1. a-In–Ga–Zn–O with cation ratio In:Ga:Zn = 2:1:1, Ga atom (neighbours O at 1.87, 1.91 and 1.92 Å; H at 1.55 Å; nearest metal In at 3.01 Å; 1.55 Å from the defect) at an O vacancy with one H 2.3 Å away (charge -1; as H on metal; the missing O was bonded to 1 In and 2 Ga; the metals nearest to the vacant site are Ga at 1.7 Å, In at 1.7 Å, Ga at 2.2 Å, Zn at 3.2 Å and In at 3.2 Å): LAK ΔSCF on r2SCAN geometries (remark: not checked against measurements; a learned potential made the glass; it may ionize in a larger cell; metals trap two of the electrons, and in HSE06 such forms are almost never as stable as charge +1; without the cell's charged background, about 0.2 eV higher per unit of positive charge) Ga 2p binding energy relative to the average for gallium in the defect-free film 0.11 eV
2. amorphous In-Ga-Zn oxide (In:Ga:Zn = 1:3:2), metal atom (of those within 4 Å) whose 1s level changes most at an O vacancy (charge +2): r2SCAN ΔSCF (remark: not checked against measurements; a learned potential made the glass; without the cell's charged background, about 0.2 eV higher per unit of positive charge; some sites include a lasting rearrangement of the glass) mean Ga 2p core-level binding-energy shift over 14 Ga sites (relative to the Ga mean in the defect-free film) 0.56 eV, lower end of the range of Ga 2p binding-energy shifts ΔEb at 14 Ga sites (zero at the Ga mean of the film without defects) 0.16 eV, Eb(Ga 2p, highest of 14 Ga sites) − Eb(Ga 2p, defect-free film mean) 0.84 eV, mean In 3d core-level binding-energy shift over 6 In sites (relative to the In mean in the defect-free film) 0.31 eV, lower end of the range of In 3d binding-energy shifts ΔEb at 6 In sites (zero at the In mean of the film without defects) -0.46 eV, Eb(In 3d, highest of 6 In sites) − Eb(In 3d, defect-free film mean) 0.81 eV
3. a-Ga-Zn-O (cation ratio Ga:Zn = 2:1), Ga atom (with a share of the trapped electrons; neighbours O at 1.83, 1.86 and 1.91 Å; nearest metal Ga at 2.63 Å; 1.59 Å from the defect) at an O vacancy (charge 0; the missing O was bonded to 3 Ga; nearest metals Ga at 1.4 Å, Ga at 1.6 Å, Ga at 2.0 Å, Zn at 3.4 Å and Ga at 3.5 Å): LAK ΔSCF on r2SCAN geometries (remark: not checked against measurements; a learned potential made the glass) Ga 2p binding energy relative to the average for gallium in the defect-free film -0.54 eV
4. a-In–Ga–Zn–O with cation ratio In:Ga:Zn = 4:1:1, Ga atom (with a share of the trapped electrons; neighbours O at 1.86, 1.88 and 2.00 Å; nearest metal Zn at 2.44 Å; 4.07 Å from the defect) at interstitial H (charge -1; as a hydroxyl; nearest metals Zn at 2.4 Å, In at 2.7 Å, In at 3.1 Å, Ga at 3.1 Å and Ga at 3.2 Å): LAK ΔSCF on r2SCAN geometries (remark: not checked against measurements; a learned potential made the glass; it may ionize in a larger cell; metals trap two of the electrons, and in HSE06 such forms are almost never as stable as charge +1; includes a lasting rearrangement of the glass; without the cell's charged background, about 0.2 eV higher per unit of positive charge) Ga 2p binding energy relative to the average for gallium in the defect-free film -0.93 eV
5. a-Ga-Zn-O (cation ratio Ga:Zn = 1:1), Ga atom (with a share of the trapped electrons; neighbours O at 1.84, 1.97 and 1.98 Å; nearest metal Zn at 2.65 Å; 1.62 Å from the defect) at an O vacancy (charge 0; the missing O was bonded to 1 Ga and 3 Zn; nearest metals Zn at 1.6 Å, Ga at 1.6 Å, Zn at 1.8 Å, Ga at 3.0 Å and Zn at 3.0 Å): HSE06 ΔSCF on r2SCAN geometries (remark: not checked against measurements; a learned potential made the glass) Ga 2p binding energy relative to the average for gallium in the defect-free film -0.19 eV
6. a-In–Ga–Zn–O with cation ratio In:Ga:Zn = 1:4:1, Ga atom (with a share of the trapped electrons; neighbours O at 1.86, 1.91 and 2.05 Å; nearest metal Zn at 2.39 Å; 3.89 Å from the defect) at an O vacancy holding one H (charge -1; as H on metal; the missing O was bonded to 1 In, 1 Ga and 2 Zn; nearest metals Zn at 1.9 Å, Zn at 2.0 Å, Ga at 2.2 Å, In at 2.2 Å and Ga at 3.4 Å): LAK ΔSCF on r2SCAN geometries (remark: not checked against measurements; a learned potential made the glass; metals trap two of the electrons, and in HSE06 such forms are almost never as stable as charge +1; includes a lasting rearrangement of the glass; without the cell's charged background, about 0.2 eV higher per unit of positive charge) Ga 2p binding energy relative to the average for gallium in the defect-free film -0.53 eV
7. a-In-Ga-O (cation ratio In:Ga = 1:5), Ga atom (with a share of the trapped electrons; neighbours O at 1.92, 1.95 and 1.96 Å; H at 2.03 Å; nearest metal Ga at 2.38 Å; 1.36 Å from the defect) at an O vacancy holding one H (charge -1; as H on metal; the missing O was bonded to 3 Ga; nearest metals Ga at 1.4 Å, Ga at 1.9 Å, Ga at 2.0 Å, Ga at 3.2 Å and Ga at 3.5 Å): r2SCAN ΔSCF (remark: not checked against measurements; a learned potential made the glass; metals trap two of the electrons, and in HSE06 such forms are almost never as stable as charge +1; without the cell's charged background, about 0.2 eV higher per unit of positive charge) Ga 2p binding energy relative to the average for gallium in the defect-free film -0.30 eV
8. a-Ga-Zn-O (cation ratio Ga:Zn = 1:2), Ga atom (with a share of the trapped electrons; neighbours O at 1.84, 1.88 and 1.92 Å; nearest metal Zn at 2.53 Å; 1.54 Å from the defect) at an O vacancy (charge 0; the missing O was bonded to 2 Ga and 2 Zn; nearest metals Ga at 1.5 Å, Zn at 1.5 Å, Ga at 1.9 Å, Zn at 2.9 Å and Ga at 3.5 Å): LAK ΔSCF on r2SCAN geometries (remark: not checked against measurements; a learned potential made the glass) Ga 2p binding energy relative to the average for gallium in the defect-free film -0.62 eV
9. a-In-Ga-O (cation ratio In:Ga = 1:2), Ga atom (neighbours O at 1.89, 1.92, 1.97 and 2.13 Å; H at 1.68 Å; nearest metal Ga at 3.02 Å; 1.68 Å from the defect) at an O vacancy with one H 3.6 Å away (charge -1; as H on metal; the missing O was bonded to 1 In and 2 Ga; the metals nearest to the vacant site are In at 1.5 Å, Ga at 1.7 Å, In at 2.5 Å, Ga at 3.0 Å and Ga at 3.3 Å): LAK ΔSCF on r2SCAN geometries (remark: not checked against measurements; a learned potential made the glass; metals trap two of the electrons, and in HSE06 such forms are almost never as stable as charge +1; without the cell's charged background, about 0.2 eV higher per unit of positive charge) Ga 2p binding energy relative to the average for gallium in the defect-free film 0.08 eV
10. a-In–Ga–Zn–O with cation ratio In:Ga:Zn = 5:1:3, Ga atom (neighbours O at 1.82, 1.85, 1.85 and 2.00 Å; nearest metal Zn at 2.83 Å; 1.77 Å from the defect) at an O vacancy (charge +2; the missing O was bonded to 1 In, 1 Ga and 1 Zn; nearest metals Ga at 1.8 Å, Zn at 2.1 Å, In at 2.4 Å, Zn at 3.3 Å and In at 3.4 Å): HSE06 ΔSCF on r2SCAN geometries (remark: not checked against measurements; a learned potential made the glass; without the cell's charged background, about 0.2 eV higher per unit of positive charge) Ga 2p binding energy relative to the average for gallium in the defect-free film 0.39 eV
11. amorphous In-Ga-Zn oxide (In:Ga:Zn = 1:2:1), Ga atom (neighbours O at 1.90, 1.92, 2.06 and 2.12 Å; H at 1.60 Å; nearest metal Zn at 2.86 Å; 1.6 Å from the defect) at interstitial H (charge -1; as H on metal; nearest metals Ga at 1.6 Å, In at 2.1 Å, Zn at 2.9 Å, Zn at 3.4 Å and Zn at 3.4 Å): LAK ΔSCF on r2SCAN geometries (remark: not checked against measurements; a learned potential made the glass; usually not the lowest form at this charge; includes a lasting rearrangement of the glass; without the cell's charged background, about 0.2 eV higher per unit of positive charge) Ga 2p binding energy relative to the average for gallium in the defect-free film 0.14 eV
12. a-Al2O3/β-Ga2O3(-201), Ga atom (bonded to 5 O at 1.84 to 2.07 Å; 2.3 Å from the defect's centre; 6.9 Å into the β-Ga2O3 from the other interface) at an O vacancy (charge +2; 6.0 Å into the β-Ga2O3 from the interface) in a stack: PBEsol ΔSCF on HSE06 geometries (remark: atoms' shifts narrowly missed their lab check; one small model of the interface; the glass has partly ordered) XPS binding-energy shift of Ga 2p from the same atom's defect-free value 0.82 eV, initial-state Ga 2p binding energy shift relative to the same atom in the defect-free structure 0.93 eV, ΔEB^final(Ga 2p), screening term only, vs. the same atom without the defect -0.11 eV
13. HfZrO4 (Pc), C incorporated on the O sublattice next to Ga incorporated on the Hf sublattice, polar orthorhombic phase, Hf and Zr in alternate (001) planes, charge +1, on the O site with 2 Hf at 2.12 to 2.24 Å and 2 Zr at 2.15 to 2.26 Å, atom: Ga with 4 O at 1.86 to 2.05 Å and 1 C at 1.93 Å, part of the defect: r2SCAN ΔSCF (remark: such values missed their lab check, which had only other elements) Ga 2p BE shift referenced to the gallium-on-hafnium defect with charge -1 -0.42 eV, Ga 2p initial-state CLS vs. Ga_Hf (q = -1) -0.14 eV, final-state relaxation contribution to the Ga 2p BE shift (reference: Ga on the Hf sublattice at charge -1) -0.28 eV
14. amorphous Ga-Zn oxide (Ga:Zn = 5:1), Ga atom (with a share of the trapped electrons; neighbours O at 1.87, 1.88 and 1.90 Å; nearest metal Ga at 2.46 Å; 1.63 Å from the defect) at an O vacancy (charge 0; the missing O was bonded to 3 Ga; nearest metals Ga at 1.5 Å, Ga at 1.6 Å, Ga at 2.1 Å, Ga at 3.6 Å and Ga at 3.7 Å): LAK ΔSCF on r2SCAN geometries (remark: not checked against measurements; a learned potential made the glass) Ga 2p binding energy relative to the average for gallium in the defect-free film -0.37 eV
15. zinc-blende GaAs (F-43m), Si on As's site next to interstitial Li, charge 0, atom: Ga with 1 Si at 2.42 Å, 3 As at 2.46 to 2.52 Å and 1 Li at 2.80 Å, 2.4 Å from the defect: HSE06 ΔSCF on r2SCAN geometries (remark: such values missed their lab check, which had only other elements; one k-point can split like atoms by about 0.3 eV) Ga 2p core-level shift relative to the perfect crystal -0.26 eV
16. a-In–Ga–Zn–O with cation ratio In:Ga:Zn = 3:2:1, Ga atom (neighbours O at 1.87, 1.89 and 1.92 Å; H at 1.68 and 1.79 Å; nearest metal Ga at 3.15 Å; 1.59 Å from the defect) at an O vacancy holding two H (charge 0; as two H on metals; the missing O was bonded to 2 In and 2 Ga; nearest metals Ga at 1.6 Å, Ga at 1.9 Å, In at 2.9 Å, In at 3.4 Å and In at 3.5 Å): HSE06 ΔSCF on r2SCAN geometries (remark: not checked against measurements; a learned potential made the glass; includes a lasting rearrangement of the glass) Ga 2p binding energy relative to the average for gallium in the defect-free film 0.25 eV
17. amorphous In-Ga oxide (In:Ga = 1:1), Ga atom (with a share of the trapped electrons; neighbours O at 1.90, 1.92 and 1.92 Å; nearest metal Ga at 3.08 Å; 1.56 Å from the defect) at an O vacancy with one H 2.6 Å away (charge -1; as H on metal; the missing O was bonded to 2 In and 1 Ga; the metals nearest to the vacant site are Ga at 1.6 Å, In at 1.9 Å, In at 2.0 Å, Ga at 3.6 Å and In at 3.7 Å): HSE06 ΔSCF on r2SCAN geometries (remark: not checked against measurements; a learned potential made the glass; metals trap two of the electrons, and in HSE06 such forms are almost never as stable as charge +1; without the cell's charged background, about 0.2 eV higher per unit of positive charge) Ga 2p binding energy relative to the average for gallium in the defect-free film -0.74 eV
18. a-In–Ga–Zn–O with cation ratio In:Ga:Zn = 1:3:6, Ga atom (with a share of the trapped electrons; neighbours O at 1.91, 1.93 and 1.96 Å; nearest metal Zn at 2.55 Å; 1.65 Å from the defect) at an O vacancy with one H 2.5 Å away (charge -1; as H on metal; the missing O was bonded to 1 Ga and 2 Zn; the metals nearest to the vacant site are Zn at 1.3 Å, Ga at 1.7 Å, Ga at 2.8 Å, Zn at 2.9 Å and Zn at 3.4 Å): r2SCAN ΔSCF (remark: not checked against measurements; a learned potential made the glass; metals trap two of the electrons, and in HSE06 such forms are almost never as stable as charge +1; without the cell's charged background, about 0.2 eV higher per unit of positive charge) Ga 2p binding energy relative to the average for gallium in the defect-free film -0.48 eV
19. a-In–Ga–Zn–O with cation ratio In:Ga:Zn = 2:1:2, nearest metal to an H on metal at an O vacancy holding one H (charge -1; with two electrons trapped on metals): r2SCAN ΔSCF (remark: not checked against measurements; a learned potential made the glass; without the cell's charged background, about 0.2 eV higher per unit of positive charge; most sites may ionize in a larger cell; some sites include a lasting rearrangement of the glass; most sites are probably less stable than at charge +1) mean Ga 2p core-level binding-energy shift over 7 Ga sites (relative to the Ga mean in the defect-free film) 0.02 eV, lower end of the range of Ga 2p binding-energy shifts ΔEb at 7 Ga sites (zero at the Ga mean of the film without defects) -0.28 eV, Eb(Ga 2p, highest of 7 Ga sites) − Eb(Ga 2p, defect-free film mean) 0.23 eV, Ga 2p core-level shift (CLS) from the mean Ga 2p binding energy of the defect-free film, averaged over the 4 sites with 3 O and 1 H nearest neighbours 0.04 eV, Ga 2p core-level shift (CLS) from the mean Ga 2p binding energy of the defect-free film, averaged over the 3 sites with 4 O and 1 H nearest neighbours -0.01 eV